anatase TiO2 in I41/amd, N on O's site next to interstitial H, charge +1, spin 1/2, about Cs symmetry, nucleus: Ti with 5 O at 1.87 to 1.99 Å and 1 N at 2.07 Å, 2.07 Å from the atom with the most spin, mean of 2 alike by HSE06 (remark: this charge is never the stable one) → net p spin on the atom (in its PAW sphere) -0.003 electrons, net d spin on the atom (in its PAW sphere) -0.025 electrons
wurtzite GaN in P6_3mc, manganese-for-gallium substitution (MnGa), charge -1, spin 5/2, about C3v symmetry, nucleus: N with 3 Ga at 1.90 to 1.91 Å and 1 Mn at 2.08 Å, 2.08 Å from the atom with the most spin by HSE06 → net p spin on the atom (in its PAW sphere) 0.014 electrons
beta-N4Si3, silicon vacancy defect (VSi), charge -3, spin 1/2, about Cs symmetry, nucleus: N with 2 Si at 1.65 to 1.66 Å, with the most spin by HSE06 → net p spin on the atom (in its PAW sphere) 0.494 electrons
alpha-quartz SiO2 in P3221, Ga on Si's site next to N on O's site, charge -1, spin 1/2, about C1 symmetry, nucleus: N with 1 Si at 1.69 Å and 1 Ga at 1.87 Å, part of the defect and with the most spin by HSE06 → net p spin on the atom (in its PAW sphere) 0.553 electrons
wurtzite AlN, native nitrogen interstitial (N_i), charge 0, spin 1/2, about Cs symmetry, nucleus: N with 4 Al at 1.85 to 1.92 Å, 3.72 Å from the atom with the most spin, mean of 2 alike by HSE06 → net p spin on the atom (in its PAW sphere) 0.013 electrons
sinoite (N2OSi2), defect pair of a hydrogen interstitial defect and a nitrogen-on-oxygen antisite (H_i–N_O), charge -1, spin 1/2, about Cs symmetry, nucleus: O with 2 Si at 1.62 to 1.63 Å, 3.81 Å from the atom with the most spin, mean of 2 alike by HSE06 (remark: this charge is never the stable one) → net p spin on the atom (in its PAW sphere) 0.001 electrons
monoclinic HfO2 in P2_1/c, chromium-for-hafnium substitution (CrHf), charge 0, spin 1, about C1 symmetry, nucleus: O with 3 Hf at 2.06 to 2.12 Å, 2.76 Å from the atom with the most spin by HSE06 → net p spin on the atom (in its PAW sphere) 0.007 electrons
GaInO4Zn in P2/m, gold-for-gallium substitution (AuGa), Ga and Zn ordered in rows, charge +1, spin 1/2, about Cs symmetry, nucleus: O with 2 Zn at 2.00 Å, 1 Ga at 2.10 Å and 1 Au at 2.24 Å, with the most spin by HSE06 → net p spin on the atom (in its PAW sphere) 0.466 electrons
corundum (Al2O3), aluminum vacancy defect (VAl), charge +2, spin 3/2, about C1 symmetry, nucleus: O with 4 Al at 1.86 to 1.98 Å, 2.3 Å from the atom with the most spin by HSE06 (remark: a lower, rearranged state exists; the state is in doubt) → net p spin on the atom (in its PAW sphere) 0.109 electrons
monoclinic ZrO2 in P21/c, Ti on Zr's site, charge +1, spin 1/2, about C1 symmetry, nucleus: O with 3 Zr at 2.04 to 2.17 Å, 2.77 Å from the atom with the most spin by HSE06 (remark: a lower, rearranged state exists) → net p spin on the atom (in its PAW sphere) 0.029 electrons
wurtzite OZn in P6_3mc, arsenic-for-zinc substitution (AsZn), charge +2, spin 1/2, about C3v symmetry, nucleus: O with 1 As at 1.79 Å and 3 Zn at 2.16 Å, 1.79 Å from the atom with the most spin by HSE06 (remark: this charge is never the stable one) → net p spin on the atom (in its PAW sphere) 0.047 electrons
tetragonal GeO2, aluminum-for-germanium substitution (AlGe), charge 0, spin 1/2, about Cs symmetry, nucleus: O with 1 Al at 1.97 Å and 2 Ge at 1.98 to 2.02 Å, with the most spin by HSE06 → net p spin on the atom (in its PAW sphere) 0.643 electrons